* Ag3Sn(001)/rhombohedral CuAlO2(01-12) stack: r2SCAN+rVV10 with HSE06 band edges (remark: this method failed a lab check: a barrier's change between two metals on one substrate) electron barrier height 1.62 eV, hole barrier height 1.88 eV
* AlHf6Ru4Y (space group P4/mmm, #123): r2SCAN meta-GGA ΔEf -0.54 eV per atom